Computed values

crystal & symmetry & case & functional & remark & result & experimental value \\
\hline
K2SrP4O12 & I-4 & O vacancy, 8g (0.19, 0.75, 0.34) & r²SCAN with HSE06 band edges & further charges may be stable & zero phonon line (electron capture at charge +2) 4.93 eV; relaxation energy (electron capture at charge +2) 3.63 eV; mean phonon energy (electron capture at charge +2) 25 meV; lower bound on the Huang Rhys factor (electron capture at charge +2) 143.5; classical barrier to nonradiative capture (electron capture at charge +2) 0.12 eV; emission peak if radiative (electron capture at charge +2) 1.30 eV & - \\
Zn3BeS4 & I-42m & Li replacing Be & r²SCAN with HSE06 band edges & - & transition level above valence band (0/-1) 0.41 eV; transition level below conduction band (0/-1) 3.59 eV & - \\
ScTi4N5(011) surface & Immm & a half layer of Sc termination above N & r2SCAN meta-GGA & - & outer atoms move out from slab middle (Sc) 0.03 Å & - \\
SnGeSe2 & Pmc21 & (110) surface, ending in Se over Se and SnGe & r²SCAN+rVV10 & - & outer atoms move out from slab middle (Se) 0.12 Å & - \\
rock-salt magnesia & - & complex of Al replacing Mg and B replacing Mg & HSE06 hybrid DFT & Al_Mg–B_Mg(-1) has rearranged away from the named sites; Al_Mg–B_Mg can rearrange into a lower defect & metastable transition level above valence band (0/-1) 5.75 eV; metastable transition level below conduction band (0/-1) 0.79 eV; metastable transition level above valence band (-1/-2) 6.35 eV; metastable transition level below conduction band (-1/-2) 0.19 eV & - \\
dichromium boride & Fddd & neutral Cr vacancy, Wyckoff position 16g (0.12, 0.12, 0.54), Cr-rich limit & r2SCAN meta-GGA & - & unrelaxed formation energy 3.16 eV; change of net moment 1.1 μB & - \\
Heusler Ru2MnSn(100) surface & - & 2 Ru termination above MnSn & r2SCAN meta-GGA & - & work function 4.0 eV & - \\
aluminium tetraoxycarbide & Cmc2_1 & Al on the C site & HSE06 hybrid DFT & further charges may be stable & transition level above valence band (+3/+1) 2.26 eV; transition level below conduction band (+3/+1) 2.93 eV; transition level above valence band (+1/-1) 3.47 eV; transition level below conduction band (+1/-1) 1.72 eV & - \\
Y4Ag2GaAl & R-3m & (0001) surface, ending in half a plane of Ag over Y & r2SCAN meta-GGA & - & mean surface energy 1.18 J/m²; mean tensile surface stress averaged over directions 1.5 N/m & - \\
ordered Hf0.5Zr0.5O2(114) surface & I4_1/a & 4 O termination above HfZr, from the bulk band edges & HSE06 hybrid DFT & - & electron affinity 3.0 eV & - \\
chalcostibite-type copper antimony diselenide(001) surface & - & Sb termination above Se, from the bulk band edges & r²SCAN+rVV10 & - & electron affinity 3.9 eV & CuSbSe2 (Pnma): electron affinity = 3.84 eV (hydrazine solution-processed film, from valence band edge plus gap) \\
V2Fe3Ge2 & R3m & (01-15) surface, ending in V over Fe and Ge, from the bulk band edges & r2SCAN meta-GGA & - & ionization potential 4.4 eV & - \\
HgCd2Se3 & Cc & interchange of one Cd atom and one Hg atom, charge: 0 & r²SCAN+rVV10 & - & energy to exchange two nearby atoms -0.01 eV & - \\
C15 LuFe2 & Fd-3m & (111) surface, ending in Lu over 3 Fe & r2SCAN meta-GGA & - & work function 2.7 eV & - \\
ordered MgSe0.2S0.8 & I4/mmm & F replacing Se, optimal growth conditions for forming the defect & r²SCAN with HSE06 band edges & - & formation energy with Fermi level at valence band top (charge +1) -1.51 eV & - \\
AsS2(010) surface & P-1 & S termination above S and As, from the bulk band edges & r²SCAN+rVV10 & - & ionization potential 5.8 eV & - \\